Simulation summary

Formula & Symmetry & System & Functional & Remark & Result \\
\hline
AgRhMg$_4$ & P4/mmm & external pressure of 1.5 GPa & DFT (LDA) & - & near-Fermi-level density of states (DOS, window half-width ≈ 0.2 eV) 0.282 states/eV per atom \\
GaBa$_3$O & Pm$\bar{3}$m & - & DFT-r2SCAN & - & ΔE$_f$ -1.29 eV/atom \\
Pb5Se4Te & Immm & - & PET-OMat-S (machine-learned potential) & - & ΔE$_f$ -0.53 eV/atom \\
AgYBaSe$_3$ & Cmcm & - & DFT (LDA) & doubtful: it includes the strain energy of another functional's geometry & ΔE$_f$ -1.58 eV/atom \\